Calculated properties

[PBEsol] Pd3Rh (Pm-3m): density of electronic states g(E) within roughly 0.4 eV on either side of the Fermi level = 1.679 states/eV per atom, polycrystalline shear modulus in the Voigt-Reuss-Hill approximation = 78.94 GPa, Hill Young's modulus E_H = 212.3 GPa, ω_max(Γ) of the simulation cell = 233.9 1/cm, ΔH_mix from the Fm-3m end members Pd and Rh = 78.86 meV atom⁻¹, ν_H = 0.344
[PBEsol] copper (No. 225): density of electronic states g(E) within roughly 0.4 eV on either side of the Fermi level = 0.326 states/eV per atom, polycrystalline shear modulus in the Voigt-Reuss-Hill approximation = 59.15 GPa, Hill Young's modulus E_H = 158.5 GPa, C11 = 205.7 GPa, C12 = 145.2 GPa, C44 = 92.53 GPa; vs experiment: shear modulus 48 GPa (polycrystal, 293 K), Young's modulus 120 GPa (fcc), C11 170 GPa (fcc, single crystal, listed beside 0 K calculations), C12 121.4 GPa (fcc), C44 75.4 GPa (single crystal, 298 K, adiabatic)
[PBEsol] Mo6SiGe (No. 200): density of electronic states g(E) within roughly 0.4 eV on either side of the Fermi level = 0.492 states/eV per atom, polycrystalline shear modulus in the Voigt-Reuss-Hill approximation = 133.7 GPa, Hill Young's modulus E_H = 343.1 GPa, ω_max(Γ) of the simulation cell = 321.9 1/cm, mixing enthalpy with respect to Pm-3n Mo3Si and Pm-3n Mo3Ge = 1.619 meV atom⁻¹, ν_H = 0.283
[revTPSS] MgZn2-type BaMg2: density of electronic states g(E) within roughly 0.4 eV on either side of the Fermi level = 0.838 states/eV per atom
[TPSS] Lu2ZrB6 (No. 166): density of electronic states g(E) within roughly 0.4 eV on either side of the Fermi level = 0.244 states/eV per atom
[PBEsol] purple plague (gold dialuminide): density of electronic states g(E) within roughly 0.4 eV on either side of the Fermi level = 0.302 states/eV per atom, polycrystalline shear modulus in the Voigt-Reuss-Hill approximation = 40.21 GPa, Hill Young's modulus E_H = 108.0 GPa, C11 = 153.6 GPa, C12 = 95.68 GPa, C44 = 50.09 GPa
[revPBE] B2 ruthenium monoaluminide (No. 221): density of electronic states g(E) within roughly 0.4 eV on either side of the Fermi level = 0.745 states/eV per atom
[r²SCAN] Hf3ZrC4 (No. 221): density of electronic states g(E) within roughly 0.4 eV on either side of the Fermi level = 0.123 states/eV per atom
[revPBE] WC-type NbN (P-6m2): density of electronic states g(E) within roughly 0.4 eV on either side of the Fermi level = 0.130 states/eV per atom
[vdW-DF-C09] B2 MgAg: density of electronic states g(E) within roughly 0.4 eV on either side of the Fermi level = 0.281 states/eV per atom
[PBEsol] SnWO4 (I41md) (remark: doubtful): density of electronic states g(E) within roughly 0.4 eV on either side of the Fermi level = 0.433 states/eV per atom
[revPBE] TaMo (No. 221), 1 + 1 superlattice: density of electronic states g(E) within roughly 0.4 eV on either side of the Fermi level = 0.664 states/eV per atom